First-principles data

compound  symmetry  system  measured  method  result
tungsten diboride  R-3m  -  WB2 (hexagonal): density 12.75 g/cm³  r2SCAN  unit cell dimension a 3.011 angstrom; unit cell dimension c 20.97 angstrom; density 12.43 g/cc; mean nearest-neighbor separation 1.935 angstrom; mean separation ⟨d⟩ between tungsten and its 10 closest neighbors 2.343 angstrom
Gd2Ir3Rh3C2  R-3m  2 + 2 superlattice  -  r2SCAN  D(E) averaged from about 0.4 eV below to about 0.4 eV above EF 0.360 states/eV per atom; spin polarisation of the electronic states near the Fermi level 0.94 %; maximum site-projected spin moment 6.795 Bohr magnetons